Formula; Symmetry; Method; Result
Pt2AgIn; P4/mmm; MACE-MPA-0 (machine-learned potential); "elastic stiffness c44 63.38 GPa; maximum phonon frequency at Γ (simulation cell) 165.4 cm-1; Poisson's ratio (Hill) 0.365; polycrystalline longitudinal sound velocity 3.642 km s⁻¹; polycrystalline transverse sound velocity 1.681 km s⁻¹; Debye temperature derived from elastic moduli 218.5 K"
YPt₂Ga₂; P4/nmm; SevenNet-0 (machine-learned potential); "elastic stiffness c44 10.91 GPa; maximum phonon frequency at Γ (simulation cell) 237.0 cm-1; Poisson's ratio (Hill) 0.458"